Computed values

Within rev-vdW-DF2 on r2SCAN+rVV10 geometries, the reaction Nb-O + NH3 → Nb-NH2 + H-O of one molecule with one Nb-O bond in amorphous Nb2O5 (at one 2 Å bond picked as typical, with the attacked Nb bonded to 6 O, and the leaving O to 2 Nb at an angle of 148° to the bond) (remark: the same calculation in r2SCAN+rVV10 missed its lab check on reaction energies; a learned potential made the glass; other bonds change too; the search is unsure in glasses with a metal; the attacked bond doesn't fully break) is found to have a reaction energy ΔE referenced to the isolated molecule and the bare glass, negative if favorable of 0.49 eV.

Within DD-r2SCAN, substitutional sulfur on the oxygen site complexed with a hydrogen interstitial defect in m-HfO₂ (O site, CN = 3 (Hf), d_avg = 2.08 Å, M = 1 μB (q = 0), 0 μB (q = -1)) (remark: one charge is never the lowest (negative U); the host also self-traps holes; such barriers missed their lab check, and real ones can be far lower) is found to have a nonradiative hole capture barrier in the Marcus approximation, charge state -1 before capture of 0.31 eV.

Within DD-r2SCAN, substitutional chromium on the zinc site in cubic ZnSe (M_tot = 4 μ_B at q = 0, M_tot = 5 μ_B at q = -1) (remark: the carrier changes its orbital on the way; such barriers missed their lab check, and real ones can be far lower) is found to have a classical electron trapping barrier from configuration-coordinate potential energy curves, defect charge 0 before capture of 0.10 eV and an electron capture barrier from Marcus theory (initial charge state 0) of 0.11 eV.

Within r2SCAN+rVV10, the band of the symmetric N-H stretch of weakly hydrogen-bonded NH2 bonded to Si (one mode per cell) at the reacting site after the step N-H* + N-Hf(NH2)3* → (N)2Hf(NH2)2* + NH3 (earlier: HfCl4 binds at N-H and loses Cl as HCl, then NH3 replaces the grafted group's Cl with NH2, releasing HCl (three times)) on β-phase Si₃N₄ (0001) surface with areal densities of 6.0 NH₂/nm² and 6.0 NH/nm² (computational cell 1.5 nm² in area) (remark: such values missed their lab check in r2SCAN+rVV10; the product may have lower forms) is found to have a harmonic vibrational frequency of 3511 cm⁻¹ and a harmonic frequency ω of the deuterated analog (D for H) of 2538 cm⁻¹.